First-principles data

* Al₃Sc (space group Pm3̄m), random distribution of interstitial carbon, concentration of 2.9 per 100 host sites: PBEsol density of states at the Fermi level 0.33 states/(eV atom)
* Mo₃Si (space group Pm3̄n), freestanding 0.67-nm-thick (100)-oriented thin film, 5-layer slab, Mo/Si-terminated on both sides: r2SCAN density of states at the Fermi level 0.748 states/(eV atom)